Computed values

Sn2CdI6 [C2/m, #12], neutral interstitial iodine, 27-atom simulation cell, with respect to the elemental phases by rVV10 (remark: doubtful: the cell, or its vacuum, may be too small for this result) -> energy of formation 0.7 eV
AlGa3InP5 [Imm2, #44], substitutional arsenic impurity at the phosphorus site (site 3 of 5), 20% As-doped by HSE06 hybrid DFT -> calculated maximum bandgap in the neighbourhood of the Fermi energy 1.861 eV, calculated HOMO-LUMO energy gap ΔEHL 1.861 eV
Sn4Pd2Sb [R-3m, #166], (0001) face, slab thickness = 9.5 Å by OFR2 -> average DOS within approximately ±0.2 eV of the Fermi level 0.488 states/eV per atom
AgRbC2 [P4/mmm, #123], substitutional nitrogen impurity at the carbon site, 1/16 substitution by DFT (PBEsol) -> substitution energy E_sub -0.9 eV
WK3S4 [I-43m, #217], neutral potassium-site vacancy, 32-atom simulation cell, with respect to the elemental phases by HSE06 hybrid DFT (remark: doubtful: it includes the strain energy of another functional's geometry) -> energy of formation 0.7 eV
NbSi [P213] by optB88-vdW -> average DOS within approximately ±0.4 eV of the Fermi level 0.520 states/eV per atom
In3Hg2ZnP3S3 [Cm, #8] by HSE06 hybrid DFT -> calculated energy gap 1.2 eV
RhGaSb [F-43m], (110) surface, 6.5 Å film by r2SCAN meta-GGA -> surface energy 0.9 J/m^2
AgCu3 [P4/mmm], neutral Ag vacancy, 32-atom cell, Cu-rich by PET-MAD-S 1.6 (machine-learned potential) -> energy of formation 1.2 eV
AuPd3P8 [R-3, #148] by LAK -> average DOS within approximately ±0.4 eV of the Fermi level 0.366 states/eV per atom
HgZn4SeTe4 [R3m] by DFT-LDA -> calculated HOMO-LUMO energy gap ΔEHL 0.000 eV
AlPd3Sr2Si4 [C222, #21], substitutional platinum impurity at the palladium site (5-fold site), 1/9 substitution by HSE06 hybrid DFT -> substitution energy E_sub -0.7 eV
L10 FeNi, substitutional vanadium impurity at the nickel site, 25% V-doped by DFT (PBEsol) (remark: doubtful) -> average DOS within approximately ±0.4 eV of the Fermi level 0.980 states/eV per atom, electron spin polarization in an energy window around EF -22.81 %, net spin magnetisation per cell 9.077 μB, largest atomic spin magnetic moment 2.193 μB
PdF5 [C2/c], neutral F vacancy (site 2 of 3), 36-atom cell by rev-vdW-DF2 -> average DOS within approximately ±0.4 eV of the Fermi level 0.900 states/eV per atom
Nb2W2S7Se [P1] by HSEsol -> average DOS within approximately ±0.4 eV of the Fermi level 0.342 states/eV per atom
ZnCdGe2As4 [I-4, #82] by DFT (PBEsol) -> bulk modulus B0 64 GPa